aqueous cleavage of the Ge-S bond of Ge(OH)3-SGeH3 (a cluster model of sulfur-passivated germanium) by H2O2 (keeping its O-O bond), 3 additional explicit water molecules, 1 M etchant, associative mechanism by r2SCAN-D4/SMD//B3LYP-D4 (remark: this method missed its lab check) -> free energy of the product complex with respect to the isolated reactants at 25 °C 44.9 kJ mol⁻¹
attack of HF in water that splits the In–O bond of the anionic indium silicate model cluster [In(OH)<sub>3</sub>–OSi(OH)<sub>3</sub>]⁻, 1 M etchant, 3 more waters treated explicitly, bond from the metal to the incoming group forms first by ωB97M-V/SMD//B3LYP-D4 (remark: this method missed its lab check; includes the metal's uptake of water; the metal may hold too few waters; forms with a further bridge, which can be much lower, were left out) -> free energy of the product complex with respect to the isolated reactants at 25 °C -12.2 kJ mol⁻¹
the aqueous cleavage of the Si-O bond of Si(OH)-O at a corner of the prism Si6O9, on the edge between its two triangles, whose other corners bear H (a cluster model of SiO2) by water (helped by H3PO4), 3 further explicit waters, etchant at 1 mol/L, associative path by ωB97M-V/C-PCM//B3LYP-D4 (remark: this method missed its lab check) -> free energy of the product complex with respect to the isolated reactants at 25 °C 49.5 kJ mol⁻¹
Si-Si scission by OH⁻(aq) (Si model cluster: Si(SiH<sub>3</sub>)<sub>2</sub>(OH)-SiH<sub>3</sub>), 1 further explicit water, etchant at 1 mol/L, associative path by ωB97M-V/SMD//B3LYP-D4 (remark: this method missed its lab check; with so few waters the separated reactants lie too high, so the etchant seems too reactive) -> free energy of the product complex with respect to the isolated reactants at 25 °C -111.4 kJ mol⁻¹
GeCl(OH)<sub>2</sub>–OGeH<sub>3</sub> + H<sub>3</sub>O⁺(aq) (Ge–O acid hydrolysis, GeO<sub>2</sub> cluster model), 3 additional explicit water molecules, 1 M etchant, associative mechanism by LC-ωPBE-D3(BJ)/SMD//B3LYP-D4 (remark: this method missed its lab check) -> free energy of the product complex with respect to the isolated reactants at 25 °C 34.5 kJ mol⁻¹
Si nitride Si-N scission by H<sub>3</sub>PO<sub>4</sub> (Si(NH<sub>2</sub>)(OH)<sub>2</sub>-NH<sub>2</sub> cluster, aqueous phase), 3 additional explicit water molecules, 1 M etchant, associative mechanism by PBE0-D3(BJ)/SMD//B3LYP-D4 (remark: this method missed its lab check) -> free energy of the product complex with respect to the isolated reactants at 25 °C -102.4 kJ mol⁻¹
neutral Ge–O bond hydrolysis in GeCl(OH)<sub>2</sub>–OGeH<sub>3</sub> (GeO<sub>2</sub> cluster model) in water, in neat water with 3 additional explicit waters, associative route by ωB97M-V/C-PCM//B3LYP-D4 (remark: this method missed its lab check) -> free energy of the product complex with respect to the isolated reactants at 25 °C 20.9 kJ mol⁻¹
attack of two HF molecules in water that cleaves the Si–O bond of Si(OH)<sub>2</sub>F-OSiH<sub>3</sub> (a molecular model of SiO<sub>2</sub>), 3 extra explicit H2O, [preassociated etchant] = 1 M, associative mechanism by LC-ωPBE-D3(BJ)/SMD//B3LYP-D4 (remark: this method missed its lab check) -> free energy of the product complex with respect to the isolated reactants at 25 °C 10.7 kJ mol⁻¹
Al–O bond-breaking reaction between the Al silicate model cluster [Al(OH)<sub>3</sub>-OSi(OH)<sub>3</sub>]⁻ and HF<sub>2</sub>⁻ in aqueous medium, 1 M etchant, 3 more waters treated explicitly, bond from the metal to the incoming group forms first by PBE0-D3(BJ)/SMD//B3LYP-D4 (remark: this method missed its lab check; continuum solvation is poor at so high a charge; includes the metal's uptake of water; the metal may hold too few waters; forms with a further bridge, which can be much lower, were left out) -> free energy of the product complex with respect to the isolated reactants at 25 °C -5.7 kJ mol⁻¹
cleavage of the Ge–O bond by H<sub>2</sub>O<sub>2</sub> (O–O bond retained) in water for the Ge(OH)<sub>2</sub>F-OGe(OH)<sub>3</sub> cluster model of GeO<sub>2</sub>, 3 additional explicit water molecules, 1 M etchant, associative mechanism by ωB97M-V/C-PCM//B3LYP-D4 (remark: this method missed its lab check) -> free energy of the product complex with respect to the isolated reactants at 25 °C 37.7 kJ mol⁻¹
Si nitride Si-N scission by H<sub>3</sub>PO<sub>4</sub> (Si(NHSiH<sub>3</sub>)<sub>3</sub>-NH<sub>2</sub> cluster, aqueous phase), 3 additional explicit water molecules, 1 M etchant, associative mechanism by PBE0-D3(BJ)/SMD//B3LYP-D4 (remark: this method missed its lab check) -> free energy of the product complex with respect to the isolated reactants at 25 °C -85.8 kJ mol⁻¹
the aqueous cleavage of the Si-Si bond of SiH2(OH)-Si(OH)3 (a cluster model of silicon) by OH⁻, 3 further explicit waters, etchant at 1 mol/L, associative path by ωB97M-V/C-PCM//B3LYP-D4 (remark: this method missed its lab check) -> free energy of the product complex with respect to the isolated reactants at 25 °C -155.5 kJ mol⁻¹